{"compound": "bixbyite indium(III) oxide", "system": "nearest-neighbor N_O–Ga_In pair, charge +2, spin 1/2, on the In site with 6 O at a mean 2.19 Å, about C1 symmetry, nucleus: In with 5 O at 2.16 to 2.18 Å and 1 N at 2.54 Å, 2.54 Å from the atom with the most spin", "method": "HSE06 hybrid DFT", "remark": "the isotropic part lacks core polarization", "isotropic part of the ¹¹⁵In hyperfine interaction [MHz]": -59.8, "axial hyperfine parameter b for indium-115 (with A∥ = a + 2b) [MHz]": -1.51}